DFT results

| compound | space group | case | method | net magnetic moment μ [μB/atom] |
|---|---|---|---|---|
| Ti3Co3Si2Ge | P-6 | +2% biaxial strain in the (0001) plane, other dimensions held | PBEsol | 0.08 |